DFT results

Formula & Space group & System & Theory & Result \\
\hline
PdV$_2$ & Fd-3m, cubic & - & SCAN+rVV10 & density of states within about 0.2 eV of the Fermi energy 1.013 states/eV per atom; relative energy E$_{rel}$ (reference: P4/nmm structure) 106.4 meV atom⁻¹ \\
moncheite (PtTe$_2$) & - & - & WC & density of states within about 0.2 eV of the Fermi energy 0.428 states/eV per atom; average electron speed at the Fermi level 5.777 10⁵ m/s \\
Sc$_2$AsS & P6$_3$/mmc, hexagonal & - & MN15-L & density of states within about 0.2 eV of the Fermi energy 0.424 states/eV per atom \\
fluorite-type Sn$_2$Pt & - & +2.4% biaxial strain in the (110) plane, other dimensions held & DFT-HSE06 & density of states within about 0.2 eV of the Fermi energy 0.293 states/eV per atom; average electron speed at the Fermi level 10.48 10⁵ m/s; energy relative to the unstrained structure 18.55 meV atom⁻¹; mean in-plane stress σ$_∥$ (positive = tensile) 5.212 GPa \\
W$_2$VNb & Fm-3m, cubic & - & DFT-r2SCAN & density of states within about 0.2 eV of the Fermi energy 0.757 states/eV per atom; average electron speed at the Fermi level 6.037 10⁵ m/s; free-carrier plasma energy averaged over all directions 7.599 eV; directionally averaged resistivity–mean free path product 6.626 10⁻¹⁶ Ω m² \\
AlCu$_2$ & Fm-3m, cubic & - & optB88-vdW & density of states within about 0.2 eV of the Fermi energy 0.392 states/eV per atom; average electron speed at the Fermi level 10.98 10⁵ m/s \\
PtPdCa$_2$N$_2$ & Pmmm, orthorhombic & - & mBEEF & density of states within about 0.2 eV of the Fermi energy 0.367 states/eV per atom \\
PbMnAg$_2$Se$_4$ & I-42m, tetragonal & - & DFT-r2SCAN & density of states within about 0.2 eV of the Fermi energy 0.441 states/eV per atom; spin polarization near the Fermi level 25.59 %; maximum atom-resolved spin moment 4.152 μB \\
Zr$_3$TaC$_4$ & Pm-3m, cubic & on the lattice of TaTi3C4 & r2SCAN-L & density of states within about 0.2 eV of the Fermi energy 0.194 states/eV per atom \\
AlAuTa & P4/nmm, tetragonal & - & sX-LDA & density of states within about 0.2 eV of the Fermi energy 0.409 states/eV per atom \\
ZnPdCaGe & R3m, rhombohedral & - & SCAN+rVV10 & density of states within about 0.2 eV of the Fermi energy 0.437 states/eV per atom; average electron speed at the Fermi level 5.955 10⁵ m/s \\
GaInAsSb & R3m, rhombohedral & - & DFT (LDA) & density of states within about 0.2 eV of the Fermi energy 0.066 states/eV per atom \\
CrGeS$_2$ & R-3m, rhombohedral & on the lattice of CrSnS2 & DFT-r2SCAN & density of states within about 0.2 eV of the Fermi energy 0.483 states/eV per atom; average electron speed at the Fermi level 3.540 10⁵ m/s; spin polarization near the Fermi level 67.94 %; maximum atom-resolved spin moment 2.857 μB \\
NbTaHfC$_3$ & P3m1, trigonal & - & EV93 & density of states within about 0.2 eV of the Fermi energy 0.279 states/eV per atom \\
WVTi & P3m1, trigonal & - & DFT-r2SCAN & density of states within about 0.2 eV of the Fermi energy 1.130 states/eV per atom; average electron speed at the Fermi level 2.926 10⁵ m/s; free-carrier plasma energy averaged over all directions 4.815 eV; unscreened plasma energy in the basal plane 4.528 eV; bare c-axis plasma frequency ω$_p$,c 5.342 eV; directionally averaged resistivity–mean free path product 7.872 10⁻¹⁶ Ω m² \\
Co$_3$PdGeSi$_3$ & R3, rhombohedral & - & DFT-r2SCAN & density of states within about 0.2 eV of the Fermi energy 0.423 states/eV per atom \\